Calculated properties

bixbyite In2O3 (Ia-3), interstitial F next to interstitial F, charge -1, spin 1/2, about C1 symmetry, nucleus: F with 2 In at 2.12 to 2.16 Å and 1 O at 2.31 Å, part of the defect, 2.31 Å from the atom with the most spin by r2SCAN on HSE06 geometries (remark: in a test radical the isotropic part was over 25% off the all-electron value) → isotropic ¹⁹F hyperfine coupling a 115 MHz, axial ¹⁹F hyperfine coupling b (A∥ = a + 2b) 136 MHz
α-quartz silica, vacant silicon site next to a fluorine substitutional on oxygen, charge 0, spin 1/2, about C1 symmetry, nucleus: F with 1 Si at 1.58 Å, part of the defect, 3.15 Å from the atom with the most spin by DD-PBE0 on HSE06 geometries → isotropic ¹⁹F hyperfine coupling a -1.50 MHz, axial ¹⁹F hyperfine coupling b (A∥ = a + 2b) 1.84 MHz, net spin on the atom (in its Voronoi cell) -0.001 electrons
monoclinic HfO2 (P21/c), F on O's site next to interstitial F, charge +1, spin 1/2, on the O site with 3 Hf at a mean 2.08 Å, about C1 symmetry, nucleus: F with 3 Hf at 2.15 to 2.43 Å and 1 F at 2.29 Å, part of the defect, 3.69 Å from the atom with the most spin by r2SCAN on HSE06 geometries (remark: a lower, rearranged state exists; in a test radical the isotropic part was over 25% off the all-electron value) → isotropic ¹⁹F hyperfine coupling a -0.89 MHz, axial ¹⁹F hyperfine coupling b (A∥ = a + 2b) 1.95 MHz
α-Al2O3 (R-3c), F on O's site next to interstitial H, charge +1, spin 1/2, about C1 symmetry, nucleus: F with 4 Al at 1.93 to 2.20 Å and 1 H at 2.01 Å, part of the defect, 2.01 Å from the atom with the most spin by r2SCAN on HSE06 geometries (remark: this charge is never the stable one; in a test radical the isotropic part was over 25% off the all-electron value) → isotropic ¹⁹F hyperfine coupling a 318 MHz, axial ¹⁹F hyperfine coupling b (A∥ = a + 2b) 60.1 MHz
diamond (carbon), substitutional fluorine atom, charge -2, spin 1/2, about Cs symmetry, nucleus: F with 1 C at 1.31 Å, part of the defect, 1.97 Å from the atom with the most spin by HSE06 (remark: in a test radical the isotropic part was over 25% off the all-electron value) → isotropic ¹⁹F hyperfine coupling a 111 MHz, axial ¹⁹F hyperfine coupling b (A∥ = a + 2b) 113 MHz
4H-silicon carbide, fluorine in an interstitial position next to a fluorine substitutional on carbon, 4H polytype, charge +1, spin 1/2, on the quasi-cubic site of C, about C1 symmetry, nucleus: F with 2 Si at 1.76 to 1.82 Å, part of the defect, 1.82 Å from the atom with the most spin by PBEsol on HSE06 geometries (remark: probably depends on the cell's size; in a test radical the isotropic part was over 25% off the all-electron value) → isotropic ¹⁹F hyperfine coupling a 739 MHz, axial ¹⁹F hyperfine coupling b (A∥ = a + 2b) 6.31 MHz
IGZO (InGaZnO4) (#10), nitrogen substitutional on oxygen next to a fluorine substitutional on oxygen, Ga and Zn ordered in rows, charge +1, spin 1/2, on the O site with 2 Ga and 2 Zn at a mean 2.03 Å and the O site with 3 In and 1 Zn at a mean 2.12 Å, about Cs symmetry, nucleus: F with 1 Zn at 2.20 Å and 3 In at 2.29 to 2.30 Å, part of the defect, 2.86 Å from the atom with the most spin by DD-PBE0 on HSE06 geometries → isotropic ¹⁹F hyperfine coupling a 18.6 MHz, axial ¹⁹F hyperfine coupling b (A∥ = a + 2b) 13.7 MHz, net spin on the atom (in its Voronoi cell) 0.007 electrons
diamond cubic silicon, oxygen in an interstitial position next to fluorine in an interstitial position, charge 0, spin 1/2, about Cs symmetry, nucleus: F with 1 Si at 1.63 Å, part of the defect, 2.4 Å from the atom with the most spin by HSE06 (remark: this charge is never the stable one; in a test radical the isotropic part was over 25% off the all-electron value) → isotropic ¹⁹F hyperfine coupling a 260 MHz, axial ¹⁹F hyperfine coupling b (A∥ = a + 2b) 30.7 MHz